Computed values

a (101̄0)-oriented ordered Sn₀.₂₅Si₀.₂₅Ge₀.₅ surface (No. 164) (hydrogen-terminated film, 10.7 Å thick) was studied in DFT-r2SCAN, where its film thickness t between the outermost non-hydrogen atom centers equals 9.681 angstrom and its d_min (non-H atoms only) equals 2.332 angstrom.